Computed values

* reaction MoO2Br2* + B* → MoO2Br* + BBr* on the Mo(321) surface: optB88-vdW//rev-vdW-DF2 (remark: this method puts whole depositions too far uphill) reaction energy at infinite separation of the adsorbed species 0.40 eV
* 3C-SiC (space group F-43m), titanium-for-carbon substitution, q = +2, Ti relaxed into a vacancy–Ti_i-like complex, phonon–electron scattering omitted, n_def = 1 × 10^20 cm^-3: r²SCAN + T-matrix and Boltzmann transport (remark: this method missed its lab check on dopants that give free carriers; the defect's scattering is probably a little low; may not be converged in the phonon mesh) relative decrease in lattice thermal conductivity κL at 300 K 62 %, extra thermal resistivity at T = 300 K 3.2 m K/kW
* CH2CHNH2 adsorbate on NiSi2(111), Si-terminated: detailed balance with unit sticking on r²SCAN+rVV10//rev-vdW-DF2 (remark: the same calculation in rev-vdW-DF2 missed its lab check on binding energies) log10 k_des (s⁻¹) at 200 °C 6.2, log10 k_des (s⁻¹) at 300 °C 8.4, log10 k_des (s⁻¹) at 400 °C 9.9
* bare cubic TaN(100), distorted, Si atom (bonded to N of the surface) of reacted SiH4 (split into SiH2 (on N and Ta) and 2 × H (on Ta)), coverage 0.65 per nm²: RPBE ΔSCF on r²SCAN+rVV10 geometries (remark: its lab check passed, but had no case like this; the thin slab distorts; the surface is metastable, as it has a lower form; the slab is probably too thin, so it may be 0.4 eV off; other products may be lower) Si 2p3/2 binding energy (referenced to the Fermi level, calibrated to one measured line) 100.80 eV
* gas-phase reaction GaMe2(NEt2) → GaMe2 + NEt2: r²SCAN-D4//PBE0-D3(BJ) (remark: not checked against measurements) DH_298 (bond dissociation enthalpy) 304.9 kJ/mol
* free-standing (011) slab of monoclinic (P21/c) Hf0.5Zr0.5O2 with 8 cation layers, Hf and Zr ordered on alternate planes, bare slab biaxially strained by +3%: LDA on r²SCAN+rVV10 geometries (remark: not checked against measurements) surface energy σ (mean of both faces, relative to the equally strained crystal) 1.61 J/m2, formation energy from unstrained monoclinic (P21/c) bulk 592.6 meV per cation, energy of the bulk counterpart under the same strain above the strain-free bulk P21/c phase 90.7 meV per cation, magnitude of the vacuum potential step across the slab 0.06 eV
* α-cristobalite SiO2(101) terminated by 4.9 non-geminal single silanol groups per nm², reaction O-MoCl4* + BEt3 → O-MoEtCl3* + BEt2Cl (ligand swap with a co-reactant; following O-H* + MoCl5 → O-MoCl4* + HCl; the grafted Mo is bonded to one O of the surface), 1.63 nm² simulation cell: transition-state theory on HSE06-D3(BJ)//r²SCAN+rVV10 (remark: not checked against measurements) log10[k(100 °C)/s⁻¹], starting from the adsorbed state -0.2, log10[k(200 °C)/s⁻¹], starting from the adsorbed state 2.1, log10[k(300 °C)/s⁻¹], starting from the adsorbed state 3.5, log10[k(400 °C)/s⁻¹], starting from the adsorbed state 4.6
* one Hf atom on free-standing graphene with a Stone-Wales defect, adsorbed state, relaxed: r²SCAN+rVV10 Bader effective charge of Hf, positive for electron loss 1.58 e, local magnetic moment on the Hf atom from Hirshfeld partitioning 0.00 Bohr magnetons, total magnetisation 0 Bohr magnetons, r_min(Hf–C) 2.14 Å
* amorphous InGaZnO4 with a low mass density of 5.53 g cm⁻³, O atom (bonded to 2 In, 1 Ga and 1 Zn; to 1 In, 1 Ga and 1 Zn without the defect; 3.11 Å from the defect) at an O vacancy holding one H (charge +1; as H on metal; the missing O was bonded to 2 In and 1 Ga; nearest metals In at 2.0 Å, In at 2.2 Å, Ga at 2.9 Å, Ga at 3.1 Å and Zn at 3.2 Å): r²SCAN (remark: not checked against measurements; a learned potential made the glass; without the cell's charged background, about 0.2 eV higher per unit of positive charge; with the core hole its sign may differ) initial-state contribution to the O 1s binding energy shift from the average over O atoms in the defect-free film 0.14 eV, defect-induced initial-state shift in the O 1s binding energy of the same atom 0.06 eV
* CoSi2 (space group Fm-3m), randomly placed Co vacancies, 2.9 per 100 lattice sites, or 9% of the Co sites: LDA on PBEsol geometries electronic density of states at the Fermi energy, N(EF) 0.31 states/(eV atom)
* C49 HfSi2 (space group Cmcm): RPBE//rev-vdW-DF2 ΔEf -0.53 eV per atom
* Mo(CO)4 adsorbate on Mo3Si(110), Si-terminated: optB88-vdW//rev-vdW-DF2 (remark: the same calculation in rev-vdW-DF2 missed its lab check; some starts fell apart, so it may be short-lived) ΔE_form (ref. Mo(s), CH4(g), H2O(g), H2(g)) 5.34 eV